Calculated properties

- Si7C3 (R3m): GFN1-xTB (tight binding) (remark: doubtful: it relaxed to a cell whose proportions differ from the given one's by over 8%) lowest optical phonon at the zone centre (negative if imaginary) 76.76 cm⁻¹
- monoclinic N5Nb4Ta (Cm), uniaxial strain ∥ [001]: -3%: rSCAN calculated band gap 0.00 eV
- wurtzite AlAs (P63mc), cell parameters taken from GaAs: GFN1-xTB (tight binding) lowest optical phonon at the zone centre (negative if imaginary) 55.38 cm⁻¹
- ClCrO, free-standing 2D crystal, +2.4% in-plane biaxial strain: revPBE ionization energy 5.82 eV